Calculated properties

We ran PBEsol on Ge: germanium with 2 O and 1 Si added, structure 98b30d and found that its energy from the start is 0.02 eV.